- Rb₃Ag₂F₆ (space group No. 139): DFT (r2SCAN) formation enthalpy -2.19 eV/atom
- Rb₇SmFe₆O₂(PO₄)₈ (space group No. 2): r2SCAN+U formation enthalpy -2.44 eV/atom
- La₂ZnGa₃ (space group No. 69): DFT (r2SCAN) formation enthalpy -0.71 eV/atom
- La₂Pd₄InSn₃ (space group No. 115): DFT (r2SCAN) formation enthalpy -0.86 eV/atom
- CaRh₄Ge₆ (space group No. 121): DFT (r2SCAN) formation enthalpy -0.57 eV/atom
- Sr₂Rh₅Cu₅ (space group No. 47): DFT (r2SCAN) formation enthalpy -0.13 eV/atom
- CsRbGa₂As₂O₇ (space group No. 44): DFT (r2SCAN) formation enthalpy -1.83 eV/atom
- Sr₂Au₃Zn₆ (space group No. 189): DFT (r2SCAN) formation enthalpy -0.42 eV/atom
- Rb₃GaF₆ (space group No. 2): DFT (r2SCAN) formation enthalpy -3.04 eV/atom
- ScPtGaAl (space group No. 38): DFT (r2SCAN) formation enthalpy -1.00 eV/atom
- Ta6VPt (space group Pm-3): DFT (r2SCAN) formation enthalpy -0.27 eV/atom
- lanthanum tristannide (LaSn₃) (space group No. 194): DFT (r2SCAN) formation enthalpy -0.51 eV/atom [experiment: LaSn3 (AuCu3 type, Pm-3m): formation enthalpy -60.25 kcal/mol, or -0.6532 eV/atom (298 K, DTA)]